Calculations on amorphous Sb27As17Te50Se6 with r2SCAN+rVV10 (remark: a learned potential made the glass; its conductivities tend to be high) yield a Cahill-Pohl minimum thermal conductivity at 300 K of 0.24 W/(m K), a Cahill-Pohl minimum thermal conductivity at high temperature of 0.24 W/(m K), a longitudinal speed of sound of 2.22 km/s and a transverse speed of sound of 1.17 km/s. With r2SCAN+rVV10, we obtain for amorphous 80HfO2·8.1Y2O3·11.9SiO2 (remark: a learned potential made the glass) a Cahill-Pohl minimum thermal conductivity at 300 K of 0.92 W/(m K), a Cahill-Pohl minimum thermal conductivity at high temperature of 1.0 W/(m K), a longitudinal speed of sound of 4.82 km/s and a transverse speed of sound of 2.54 km/s.